PBEsol run on the bcc Mo(110) / 7.5 F atoms per nm² / CsCl-type NiAl(110) junction, listed from the bottom up, matched at 9:6 surface cells, strained by up to 2.5%, each crystal's close-packed rows turned from the last one's by 16° (remark: the same calculation in r2SCAN missed its lab check; an idealized interface; the parted faces rebuild; a lower structure may exist) finished: W_sep (weakest cleavage plane) = 1.76 J m⁻²